Calculated properties

Si, rhodium on a lattice site, q = +1; r²SCAN (remark: such values missed their lab check; one k-point can split like atoms by about 0.3 eV; the frozen core may make Si's shifts 10 to 20% too large); initial-state Si 2p BE shift vs. the perfect crystal (avg. of 4 atoms, 2.3 Å from defect center) 0.46 eV; initial-state Si 2p BE shift vs. the perfect crystal (avg. of 9 atoms, 3.8 Å from defect center) 0.28 eV; initial-state Si 2p BE shift vs. the perfect crystal (avg. of 2 atoms, 3.9 Å from defect center) 0.27 eV
4H-SiC, germanium-hydrogen pair (Ge_Si–H_i), 4H structure, charge state +1, at the silicon site coordinated by 4 carbon atoms at 1.89 to 1.90 Å; r²SCAN (remark: such values missed their lab check; the frozen core may make Si's shifts 10 to 20% too large); initial-state chemical shift of the silicon 2p binding energy for one atom 2.1 Å from the centre of the defect, referenced to the perfect lattice 0.99 eV; initial-state Si 2p BE shift vs. the perfect crystal (avg. of 2 atoms, 2.2 Å from defect center) 0.63 eV; initial-state Si 2p BE shift vs. the perfect crystal (avg. of 2 atoms, 3.9 Å from defect center) 0.41 eV; initial-state chemical shift of the silicon 2p binding energy for one atom 4.0 Å from the centre of the defect, referenced to the perfect lattice 0.36 eV; initial-state chemical shift of the silicon 2p binding energy for one atom 4.4 Å from the centre of the defect, referenced to the perfect lattice 0.32 eV
β-Si3N4 in P6_3/m, carbon-phosphorus pair (C_Si–P_Si), q = -3; r²SCAN (remark: such values missed their lab check); initial-state chemical shift of the silicon 2p binding energy for one atom 2.6 Å from the centre of the defect, referenced to the perfect lattice -1.76 eV; initial-state chemical shift of the nitrogen 1s binding energy for one atom 2.9 Å from the centre of the defect, referenced to the perfect lattice -3.80 eV; initial-state chemical shift of the silicon 2p binding energy for one atom 3.0 Å from the centre of the defect, referenced to the perfect lattice -1.30 eV; initial-state chemical shift of the nitrogen 1s binding energy for one atom 3.2 Å from the centre of the defect, referenced to the perfect lattice -1.61 eV; initial-state chemical shift of the silicon 2p binding energy for one atom 3.3 Å from the centre of the defect, referenced to the perfect lattice -1.81 eV; initial-state chemical shift of the silicon 2p binding energy for one atom 3.4 Å from the centre of the defect, referenced to the perfect lattice -1.14 eV